[r²SCAN] La2YCu2Ga2 [R-3m]: ω_p = 3.34 eV, root mean square (RMS) electron velocity on the Fermi surface = 4.05 ×10⁵ m/s, electrical resistivity times electron MFP = 19.1 ×10⁻¹⁶ Ω m², ω_p,min = 3.26 eV, largest principal value of ω_p = 3.50 eV, figure of merit ρλ along the optimal transport axis = 18.2 ×10⁻¹⁶ Ω m²
[r²SCAN] Sc3HfAl8 [R3m]: ω_p = 3.27 eV, root mean square (RMS) electron velocity on the Fermi surface = 4.38 ×10⁵ m/s, electrical resistivity times electron MFP = 21.1 ×10⁻¹⁶ Ω m², ω_p,min = 2.82 eV, largest principal value of ω_p = 3.48 eV, figure of merit ρλ along the optimal transport axis = 18.9 ×10⁻¹⁶ Ω m²
[r²SCAN] SrY2Mg3 [P4/mmm]: ω_p = 3.03 eV, root mean square (RMS) electron velocity on the Fermi surface = 3.59 ×10⁵ m/s, electrical resistivity times electron MFP = 20.6 ×10⁻¹⁶ Ω m², ω_p,min = 2.35 eV, largest principal value of ω_p = 3.32 eV, figure of merit ρλ along the optimal transport axis = 17.7 ×10⁻¹⁶ Ω m²
[r²SCAN] Ca5YAg6 [Cmmm]: ω_p = 4.92 eV, root mean square (RMS) electron velocity on the Fermi surface = 5.59 ×10⁵ m/s, electrical resistivity times electron MFP = 12.3 ×10⁻¹⁶ Ω m², ω_p,min = 4.52 eV, largest principal value of ω_p = 5.24 eV, figure of merit ρλ along the optimal transport axis = 11.0 ×10⁻¹⁶ Ω m²
[r²SCAN] Y6Au5Sn [Cmmm]: ω_p = 3.52 eV, root mean square (RMS) electron velocity on the Fermi surface = 4.69 ×10⁵ m/s, electrical resistivity times electron MFP = 20.1 ×10⁻¹⁶ Ω m², ω_p,min = 3.09 eV, largest principal value of ω_p = 3.89 eV, figure of merit ρλ along the optimal transport axis = 16.5 ×10⁻¹⁶ Ω m²
[r²SCAN] Sc2Mn3Ni [P63/mmc]: ω_p = 2.47 eV, root mean square (RMS) electron velocity on the Fermi surface = 2.12 ×10⁵ m/s, electrical resistivity times electron MFP = 18.4 ×10⁻¹⁶ Ω m², ω_p,min = 2.41 eV, largest principal value of ω_p = 2.59 eV, figure of merit ρλ along the optimal transport axis = 16.4 ×10⁻¹⁶ Ω m²
[r²SCAN] CaYAuSi3 [Fmmm]: ω_p = 3.43 eV, root mean square (RMS) electron velocity on the Fermi surface = 5.04 ×10⁵ m/s, electrical resistivity times electron MFP = 22.2 ×10⁻¹⁶ Ω m², ω_p,min = 3.06 eV, largest principal value of ω_p = 3.91 eV, figure of merit ρλ along the optimal transport axis = 18.0 ×10⁻¹⁶ Ω m²
[r²SCAN] PdPt14Zn [Amm2]: ω_p = 4.79 eV, root mean square (RMS) electron velocity on the Fermi surface = 2.97 ×10⁵ m/s, electrical resistivity times electron MFP = 7.38 ×10⁻¹⁶ Ω m², ω_p,min = 2.90 eV, largest principal value of ω_p = 5.51 eV, figure of merit ρλ along the optimal transport axis = 5.90 ×10⁻¹⁶ Ω m²
[r²SCAN] Ca2Pd2Zn [C2/c]: ω_p = 4.07 eV, root mean square (RMS) electron velocity on the Fermi surface = 5.70 ×10⁵ m/s, electrical resistivity times electron MFP = 17.9 ×10⁻¹⁶ Ω m², ω_p,min = 3.46 eV, largest principal value of ω_p = 4.85 eV, figure of merit ρλ along the optimal transport axis = 13.7 ×10⁻¹⁶ Ω m²
[r²SCAN] Cm6ZrO12 [R-3]: ω_p = 0.64 eV, root mean square (RMS) electron velocity on the Fermi surface = 0.86 ×10⁵ m/s, electrical resistivity times electron MFP = 110 ×10⁻¹⁶ Ω m², ω_p,min = 0.59 eV, largest principal value of ω_p = 0.67 eV, figure of merit ρλ along the optimal transport axis = 105 ×10⁻¹⁶ Ω m²
[r²SCAN] Ni4S [P-421c]: ω_p = 2.14 eV, root mean square (RMS) electron velocity on the Fermi surface = 1.62 ×10⁵ m/s, electrical resistivity times electron MFP = 19.0 ×10⁻¹⁶ Ω m², ω_p,min = 1.91 eV, largest principal value of ω_p = 2.24 eV, figure of merit ρλ along the optimal transport axis = 16.4 ×10⁻¹⁶ Ω m²
[r²SCAN] Pd6ZnAl [Cmmm]: ω_p = 4.02 eV, root mean square (RMS) electron velocity on the Fermi surface = 4.17 ×10⁵ m/s, electrical resistivity times electron MFP = 14.5 ×10⁻¹⁶ Ω m², ω_p,min = 3.66 eV, largest principal value of ω_p = 4.54 eV, figure of merit ρλ along the optimal transport axis = 13.4 ×10⁻¹⁶ Ω m²
[r²SCAN] LiMg2Tl [Fm-3m]: ω_p = 4.14 eV, root mean square (RMS) electron velocity on the Fermi surface = 7.66 ×10⁵ m/s, electrical resistivity times electron MFP = 23.9 ×10⁻¹⁶ Ω m²
[r²SCAN] Ac3Ru2O10 [C2/m]: ω_p = 0.57 eV, root mean square (RMS) electron velocity on the Fermi surface = 0.99 ×10⁵ m/s, electrical resistivity times electron MFP = 160 ×10⁻¹⁶ Ω m², ω_p,min = 0.16 eV, largest principal value of ω_p = 0.78 eV, figure of merit ρλ along the optimal transport axis = 88.6 ×10⁻¹⁶ Ω m²
[r²SCAN] Ag2Au5Zn2In [P4/mbm]: ω_p = 6.43 eV, root mean square (RMS) electron velocity on the Fermi surface = 10.4 ×10⁵ m/s, electrical resistivity times electron MFP = 12.9 ×10⁻¹⁶ Ω m², ω_p,min = 5.93 eV, largest principal value of ω_p = 7.32 eV, figure of merit ρλ along the optimal transport axis = 10.6 ×10⁻¹⁶ Ω m²
[r²SCAN] AcThPt2 [R-3m]: ω_p = 4.97 eV, root mean square (RMS) electron velocity on the Fermi surface = 8.84 ×10⁵ m/s, electrical resistivity times electron MFP = 18.2 ×10⁻¹⁶ Ω m², ω_p,min = 4.92 eV, largest principal value of ω_p = 5.00 eV, figure of merit ρλ along the optimal transport axis = 18.1 ×10⁻¹⁶ Ω m²
[r²SCAN] YSc3Cu2 [Pmc21]: ω_p = 1.89 eV, root mean square (RMS) electron velocity on the Fermi surface = 1.80 ×10⁵ m/s, electrical resistivity times electron MFP = 28.5 ×10⁻¹⁶ Ω m², ω_p,min = 1.35 eV, largest principal value of ω_p = 2.41 eV, figure of merit ρλ along the optimal transport axis = 19.4 ×10⁻¹⁶ Ω m²
[r2SCAN+U] Cs4Ag3NpBr12 [Im-3m]: ω_p = 1.32 eV, root mean square (RMS) electron velocity on the Fermi surface = 3.54 ×10⁵ m/s, electrical resistivity times electron MFP = 102 ×10⁻¹⁶ Ω m², transport spin polarization = 4 %
[r²SCAN] Ti3BTe [P21/m]: ω_p = 2.70 eV, root mean square (RMS) electron velocity on the Fermi surface = 2.58 ×10⁵ m/s, electrical resistivity times electron MFP = 18.9 ×10⁻¹⁶ Ω m², ω_p,min = 2.23 eV, largest principal value of ω_p = 3.26 eV, figure of merit ρλ along the optimal transport axis = 13.5 ×10⁻¹⁶ Ω m²
[r²SCAN] FeRh2Pt [Pmm2]: ω_p = 4.74 eV, root mean square (RMS) electron velocity on the Fermi surface = 3.28 ×10⁵ m/s, electrical resistivity times electron MFP = 8.18 ×10⁻¹⁶ Ω m², ω_p,min = 3.93 eV, largest principal value of ω_p = 5.78 eV, figure of merit ρλ along the optimal transport axis = 6.12 ×10⁻¹⁶ Ω m²
[r²SCAN] Sc3TaAl8 [R3m]: ω_p = 2.64 eV, root mean square (RMS) electron velocity on the Fermi surface = 3.51 ×10⁵ m/s, electrical resistivity times electron MFP = 25.7 ×10⁻¹⁶ Ω m², ω_p,min = 2.06 eV, largest principal value of ω_p = 2.88 eV, figure of merit ρλ along the optimal transport axis = 21.6 ×10⁻¹⁶ Ω m²
[r²SCAN] NbPdP2 [Pnma]: ω_p = 3.14 eV, root mean square (RMS) electron velocity on the Fermi surface = 5.06 ×10⁵ m/s, electrical resistivity times electron MFP = 26.2 ×10⁻¹⁶ Ω m², ω_p,min = 2.56 eV, largest principal value of ω_p = 3.39 eV, figure of merit ρλ along the optimal transport axis = 21.8 ×10⁻¹⁶ Ω m²
[r2SCAN+U] VO2Te [C2/m]: ω_p = 5.64 eV, root mean square (RMS) electron velocity on the Fermi surface = 7.61 ×10⁵ m/s, electrical resistivity times electron MFP = 14.1 ×10⁻¹⁶ Ω m², ω_p,min = 1.46 eV, largest principal value of ω_p = 7.12 eV, figure of merit ρλ along the optimal transport axis = 9.70 ×10⁻¹⁶ Ω m²
[r²SCAN] Mg4Pt2GaSi [P-6m2]: ω_p = 4.93 eV, root mean square (RMS) electron velocity on the Fermi surface = 10.2 ×10⁵ m/s, electrical resistivity times electron MFP = 21.4 ×10⁻¹⁶ Ω m², ω_p,min = 1.13 eV, largest principal value of ω_p = 5.98 eV, figure of merit ρλ along the optimal transport axis = 14.6 ×10⁻¹⁶ Ω m²